Simulation summary

rhombohedral Ba₃NiO₄ in R3̄c / r2SCAN+rVV10 / formation enthalpy -2.43 eV per atom
monoclinic ordered Bi₂Hf₀.₁₂₅Zr₀.₈₇₅O₅ in Cm / r2SCANh / formation enthalpy -2.13 eV per atom
TiS in P-6m2 / DFT (r2SCAN) / formation enthalpy -1.65 eV per atom; vs experiment: TiS (P63/mmc): formation enthalpy = -65 kcal/mol, or -1.41 eV/atom (298 K)
gamma-AgI / r2SCAN+rVV10 / formation enthalpy -0.24 eV per atom; vs experiment: formation enthalpy = -14.91 kcal/mol (zinc blende (γ))